Calculated properties

When the (001) facet of tetragonal Cu₂S (10.4 Å thick layer) is calculated with r2SCAN, the ionization potential is 4.6 eV.
When the (111) facet of antifluorite Li₂S (Fm-3m, no. 225) (6.6 Å thick layer) is calculated with PBE, the theoretical energy gap is 3.5 eV.
We ran r2SCAN+D4 on a sheet of Bi₃SbTe₆ (Cm, no. 8) (2 ML) (remark: doubtful) and found that its electron affinity (EA) is 4.4 eV.
When a neutral missing arsenic atom in Mg₆As₂BiSb (Fmm2, no. 42) (supercell size: 30 atoms, reference: pure elements) is calculated with PBE, the ΔEf is 3.1 eV.
When neutral titanium on the aluminum site (site 4 of 5) in TiMoAl₁₀ (P312, no. 149) (supercell size: 36 atoms, reference: pure elements) is calculated with PBE, the ΔEf is -0.8 eV.
We ran HSE06 on Al₈C₄S₃O (R3m, no. 160) and found that its theoretical energy gap is 1.2 eV.
We ran PBE on a gallium-on-silicon substitution (site 2 of 2) in ordered Ge₀.₂₅Si₀.₇₅O₂ (P-4, no. 81) (1 in every 6 substituted) and found that its substitution energy is 5.7 eV.
When the (001) surface of diamond cubic Si (Fd-3m) (10.9 Å film, hydrogen-capped) is calculated with PBE, the film thickness t between the outermost non-hydrogen atom centers is 9.509 Å and the closest contact distance among atoms other than hydrogen is 2.353 Å.